formula & symmetry & functional & small-sphere absorption in water over the 400–700 nm range [μm²/μm³] & small-sphere absorption in water over the 700–1350 nm range [μm²/μm³] \\
\hline
Rh$_{2}$TiY & P4/mmm & r²SCAN & 13 & 5.8 \\
Tb2CuGe6 & Amm2 & r²SCAN & 13 & 3.5 \\